α-aluminum oxide (R-3c), Cr replacing Al (Cr_Al), charge +1, spin 1, about C1 symmetry, nucleus: Al with 6 O at 1.85 to 1.96 Å, 3.27 Å from the atom with the most spin / PBEsol on HSE06 geometries / quadrupole coupling eQVzz/h of ²⁷Al: -1.68 MHz / net spin on the atom (in its Voronoi cell): 0.004 electrons
wurtzite aluminum nitride, Y-Hf pair (Y_Al–Hf_Al), charge 0, spin 1/2, about C1 symmetry, nucleus: Al with 4 N at 1.87 to 1.89 Å, 3.18 Å from the atom with the most spin / HSE06 / quadrupole coupling eQVzz/h of ²⁷Al: 1.71 MHz / field-gradient asymmetry η: 0.45 / net spin on the atom (in its Voronoi cell): 0.006 electrons / net s spin on the atom (in its PAW sphere): 0.002 electrons / net p spin on the atom (in its PAW sphere): 0.002 electrons